At the MACE-MPA-0 (machine-learned potential) level, rhombohedral Y2AlGaO6 in R-3 shows an E_form of -3.11 eV atom⁻¹.